PBEsol on r²SCAN+rVV10 geometries run on a free-standing (0001) film of 7 cation layers cut from α (corundum, R-3c) Al2O3, indexed on a 4.8 × 4.8 × 13.0 Å cell, 2×2 cell, bare, doped with 1 Y for Al per 78 Å² cell, dopants in the outermost cation layer (remark: not checked against measurements) finished: solution energy (taking up bixbyite Y2O3 and giving off corundum) = 0.482 eV per Y, vacuum-level step change ΔΔE_vac (doped minus undoped, dopant side minus opposite side) = -1.28 eV
PBE0-D3(BJ) run on gaseous HfCl3(OCH2CF3) finished: central-atom-to-ligand Hf-Cl distance = 2.320 Å, central-atom-to-ligand Hf-O distance = 1.878 Å, intrinsic atomic orbital partial charge on the central hafnium = 1.33 e, QTAIM atomic charge q(Hf) at the central atom = 2.50 e
RPBE ΔSCF on r²SCAN+rVV10 geometries run on clean (110) surface of molybdenum, C atom (in C8H13Pt; bonded to 3 C, and to Mo of the surface) of the adsorbed product of the step Pt(MeCp)Me3 → Pt(MeCp)Me2* + Me*, coverage 0.89 per nm² (remark: its lab check passed, but had no case like this; the product may have lower forms) finished: C 1s binding energy (referenced to the Fermi level, calibrated to one measured line) = 284.04 eV
r²SCAN-D4//ωB97X-D3(BJ) run on gas-phase dissociative electron attachment e⁻ + In(O)Me → InO + CH3⁻ (remark: not checked against measurements) finished: thermochemical threshold at 0 K = 2.28 eV
transition-state theory on rev-vdW-DF2//r²SCAN+rVV10 run on bare tungsten(110), reaction Zr(NMe2)4 → Zr(NMe2)3* + NMe2* (Zr(NMe2)4 = tetrakis(dimethylamido)zirconium) at a full inhibitor layer of acetylacetone (enol) (bound by Hacac → C5H7O2* + ½ H2; 2.7 per nm²), 1.48 nm² cell, gas at 10 Pa (remark: not checked against measurements; from a constrained structure, not a true saddle; the inhibitors move aside, over an unknown barrier; with estimated vibrations) finished: log10 of the forward rate constant from the adsorbed state (s⁻¹) at 250 °C = -14.3
HSE06 (partly with r²SCAN force constants) + T-matrix and Boltzmann transport run on bixbyite In2O3 (Ia-3), Ta on In's site, C2-symmetric In site, charge +2, no free-carrier scattering (remark: the same calculation in r2SCAN missed its lab check on dopants that give free carriers; the defect's scattering is probably a little low) finished: lattice thermal conductivity at 300 K for a defect concentration of 1 × 10¹⁷ cm⁻³ = 12.8 W/m·K, 300 K lattice thermal conductivity at a defect density of 1E18 cm-3 = 12.7 W/m·K, lattice thermal conductivity at 300 K for a defect concentration of 1 × 10¹⁹ cm⁻³ = 12.6 W/m·K, lattice contribution to the thermal conductivity at 300 K with 1 × 10²⁰ defects per cm³ = 11.5 W/m·K, lattice thermal conductivity at 300 K for a defect concentration of 1 × 10²¹ cm⁻³ = 7.91 W/m·K
HSE06 on r²SCAN+rVV10 geometries run on antiparallel bilayer of GaS in AbbA BaaB stacking, sites lettered from the bottom, anions in capitals (remark: not checked against measurements) finished: valence band maximum with respect to the top-side vacuum level, at 0.17 of the Γ→K distance = -6.511 eV, layer 1 contribution to the VBM (layers counted from the bottom) = 50 %, layer 2 contribution to the VBM (layers counted from the bottom) = 50 %, conduction band minimum at M relative to the top vacuum level = -3.674 eV, fraction of the CBM state localized on layer 1 from the bottom = 50 %, fraction of the CBM state localized on layer 2 from the bottom = 50 %
B3LYP-D4/C-PCM run on intermediate in the aqueous cleavage of the Si-O bond of Si(C2H5)(OH)2-OSiH3 (a cluster model of a low-k film or a silane's monolayer) by acid hydrolysis with H3O⁺, 3 further explicit waters, etchant at 1 mol/L, associative path; at this point: adduct finished: Si–O distance to the leaving group = 1.834 Å